With DFT-r2SCAN, we obtain for crystalline W3Pt/ZrO2, with 7 interfacial O atoms per nm² (remark: a learned potential made the glass) a vacuum work function of the separated metal slab of 5.609 eV and an unrelaxed interfacial separation energy per unit area of 2.172 J/m^2.